Computed values

Compound; Case; Theory; In-As Wiberg bond order (bond to the leaving group); Intrinsic atomic orbital charge on the central In [e]; Intrinsic atomic orbital charge on the leaving As [e]
the first transition state in the aqueous cleavage of the In-As bond of In(OH)2(H2O)-AsH2 (a cluster model of InAs) by acid hydrolysis with H3O⁺; "2 further explicit waters, etchant at 1 mol/L, hydrolysis; at this point: 3 H transfers"; ωB97M-V/SMD//B3LYP-D4; 0.80; 1.44; 0.11